Computed values

Crystal & Symmetry & System & Method & Remark & Result \\
\hline
Zn occupying the Cu site at the (211) twin boundary in θ-CuAl2 & - & segregant areal density 1.36 nm^-2 & RPBE & not checked against measurements; may include another fault beside the boundary & segregation energy from the same sort of site in bulk CuAl2 (negative if bound) (most stable site) -0.17 eV \\
amorphous SiO2 with 4.1 OH/nm² & - & band of the Si-O stretch of OH bonded to Si (mixed with the bend of OH bonded to Si; motion of the slab's own bonds; the highest in wavenumber of 3 such; one mode per cell) at the reacting site before the step O-H* + O-SiMe2(NMe2)* → (O)2SiMe2* + HNMe2 (earlier: SiMe2(NMe2)2 binds at O-H and loses NMe2 as HNMe2), 1.5 nm² per periodic cell & rev-vdW-DF2 & such values missed their lab check in r2SCAN+rVV10; one small patch, and a learned potential made the glass & harmonic wavenumber 1036 cm-1 \\
reconstructed clean monoclinic HfO2(001) in which each replaced O then gave way to 2 F, at 2.8 per nm² & - & recoil ejection of HfF3 from the surface, 30.52 eV recoil along the outward surface normal applied to HfF3 as a unit, bridging ligands included, 4 Hf-O and 3 F-Hf surface bonds, Hf 1.60 Å beneath the topmost atom, 1.06 nm² supercell, T = 0 K, single MD trajectory & r2SCAN molecular dynamics & - & force pulling the HfF3 back (at 92.49 fs) 2.79 eV/Å; force pulling the HfF3 back (at 109.76 fs) 2.22 eV/Å; force pulling the HfF3 back (at 129.3 fs) 2.90 eV/Å; force pulling the HfF3 back (at 148.64 fs) 2.71 eV/Å; force pulling the HfF3 back (at 173.13 fs) 2.67 eV/Å; force pulling the HfF3 back (at 197.13 fs) 1.92 eV/Å \\
SiH3Cl adsorbed on Si-terminated RhSi(011) (MnP type, axes b < a < c) carrying 8.8 preadsorbed Cl per nm² & - & slab cell with a surface area of 1.58 nm² & optB88-vdW//rev-vdW-DF2 & the same calculation in rev-vdW-DF2 missed its lab check on clean surfaces & adsorption energy (negative if bound) -0.37 eV \\
Ir (iridium) & Fm-3m, No. 225 & off-center substitutional Cl on the Ir site, 108 atoms in the defect-free supercell & r2SCAN meta-GGA & not checked against measurements & site preference energy (by which it's more stable than interstitial Cl, with any replaced atom going to the bulk) 3.86 eV \\
Ru(0001), with a quarter layer of O in hcp hollows (2×2) & - & band of the C-C stretch of CH bonded to two C and Ru (mixed with the bend of CH bonded to two C and Ru; the 2nd highest in wavenumber of 4 such; 2 modes per cell) at the reacting site after the step RuCp2 → Ru(C5H5)* + C5H5*, 1.0 nm² cell & r2SCAN+rVV10 & such values missed their lab check in r2SCAN+rVV10; the product may have lower forms & harmonic wavenumber of the band's lowest mode 1315 cm-1; harmonic wavenumber of the band's highest mode 1321 cm-1 \\
Al/Ru-terminated RuAl(110) with N in a subsurface interstitial position & - & 5.3 N/nm² adlayer (4 per cell), weakest-bound atom placed in its most stable position at most 2.15 Å beneath the surface, all others adsorbed & r2SCAN+rVV10 on rescaled rev-vdW-DF2 geometries & the same calculation in rev-vdW-DF2 missed its lab check on pure metals; the slab may have a lower magnetic state & energy relative to N on the surface 0.92 eV \\
the reaction MoF6* → MoF5* + F* on Mo(110) precovered with 10.7 CO per nm² & - & 1.12 nm² cell & rev-vdW-DF2 & - & Mo-F distance in the transition state (breaking bond) 2.47 Å; magnitude of the transition state's imaginary frequency (rigid slab) 97 cm-1; net Bader charge on the adsorbate in the transition state -0.95 e; zero-point correction to the forward barrier 0.00 eV \\
P-4m2 GaAlAs2 doped with 1.4×10²¹ cm⁻³ Be (12.5% of the Ga sites) & - & neutral dopants arranged periodically in an ordered alloy, fixed undoped r2SCAN cell, without spin-orbit interaction & LAK on r2SCAN geometries & the same calculation in HSE06 missed its lab check & rise of the absorption edge (undoped host with as many holes in rigid bands) 0.330 eV; optical effective mass (undoped host with as many holes in rigid bands) 0.526 m_e; unscreened plasma energy (undoped host with as many holes in rigid bands) 1.89 eV \\
HfO2 (polar orthorhombic, No. 29) doped with La and Nb on 6.25% and 6.25% of the cation sites respectively & - & film constrained in plane to the (001) net of the polar phase, biaxially strained by -2%, own lowest-energy orientation, alloy modeled by one Hf28La2Nb2O64 SQS & r2SCAN+rVV10 & not checked against measurements & shortest edge of the pseudocubic cell 4.957 Å; middle edge of the pseudocubic cell 5.152 Å; longest edge of the pseudocubic cell 5.277 Å \\
6-layer AbACaCAbABcBCaCAbA WSe2 & - & site order: bottom to top, uppercase = anion & DFT-LDA & not checked against measurements & spacing between the facing atomic planes of layers 1 and 2 (from the bottom) 3.078 Å; spacing between the facing atomic planes of layers 2 and 3 (from the bottom) 3.086 Å; spacing between the facing atomic planes of layers 3 and 4 (from the bottom) 3.087 Å; spacing between the facing atomic planes of layers 4 and 5 (from the bottom) 3.085 Å; spacing between the facing atomic planes of layers 5 and 6 (from the bottom) 3.077 Å \\
gaseous SeH(hmds) & - & name: (bis(trimethylsilyl)amido)hydridoselenium & binary-encounter-Bethe (BEB) theory on Hartree-Fock orbitals with an ωB97M-V threshold & not checked against measurements & total electron-impact ionization cross section at 70 eV 29.6 Å²; total electron-impact ionization cross section at 100 eV 28.4 Å²; total electron-impact ionization cross section at 200 eV 22.0 Å²; total electron-impact ionization cross section at 500 eV 12.7 Å²; total electron-impact ionization cross section at 1000 eV 7.61 Å² \\